Calculated properties

Within r2SCAN, cubic KYRuH₆ (No. 216) is found to have a theoretical smallest valence-to-conduction band gap at the same k-point of 2.710 eV. Within PBEsol, tetragonal RbLiCdTe₂ (No. 119) is found to have a theoretical smallest valence-to-conduction band gap at the same k-point of 1.393 eV. Within PBEsol, Mg3CdS4 (R-3m) (on the lattice of Mg3ZnS4) is found to have a theoretical smallest valence-to-conduction band gap at the same k-point of 2.304 eV. triclinic Cu₂HgBr₂I₂ (No. 1) was studied in evGW@r2SCAN, where its theoretical smallest valence-to-conduction band gap at the same k-point equals 1.764 eV. orthorhombic Bi₂OSe₂ (No. 36) (on the lattice of Bi2OS2) was studied in Hartree-Fock, where its theoretical smallest valence-to-conduction band gap at the same k-point equals 6.367 eV. orthorhombic MgCd₂Zn₂S₅ (No. 44) (+1% biaxial strain in the (001) plane) was studied in TM, where its theoretical smallest valence-to-conduction band gap at the same k-point equals 1.788 eV. orthorhombic CN (No. 58) was studied in PBEsol+D3, where its theoretical smallest valence-to-conduction band gap at the same k-point equals 4.536 eV. trigonal Sr₂CaO₃ (No. 164) (+1% biaxial strain in the (0001) plane, other dimensions held) was studied in M06, where its theoretical smallest valence-to-conduction band gap at the same k-point equals 5.804 eV. Within PBEsol, hexagonal lithium zinc antimonide (No. 186) is found to have a theoretical smallest valence-to-conduction band gap at the same k-point of 0.369 eV. Within rSCAN, monoclinic La₃YIn₄S₁₂ (No. 6) is found to have a theoretical smallest valence-to-conduction band gap at the same k-point of 1.962 eV. AgCu2PS4 (Pmn21) (+2.4% uniaxial strain along [010], other dimensions held) was studied in GW (G0W0@HSE06), where its theoretical smallest valence-to-conduction band gap at the same k-point equals 2.460 eV. Within HSE06, hexagonal NaIrS₂ (No. 194) is found to have a theoretical smallest valence-to-conduction band gap at the same k-point of 2.083 eV. Within HSE06, half-Heusler NbRuSb (No. 216) (-1.2% biaxial strain in the (001) plane) is found to have a theoretical smallest valence-to-conduction band gap at the same k-point of 2.273 eV. trigonal FrLi₃S₂ (No. 164) (-1% biaxial strain in the (10-10) plane) was studied in DD-PBE0, where its theoretical smallest valence-to-conduction band gap at the same k-point equals 5.120 eV. Within evGW@r2SCAN, triclinic Al₃GaO₄ (No. 1) (+2.4% uniaxial strain along [001], other dimensions held) is found to have a theoretical smallest valence-to-conduction band gap at the same k-point of 5.021 eV. tetragonal B₇N₅P₂ (No. 119) was studied in CAM-B3LYP (remark: doubtful: the k-mesh, or the interpolation on it, may be too coarse), where its theoretical smallest valence-to-conduction band gap at the same k-point equals 7.394 eV.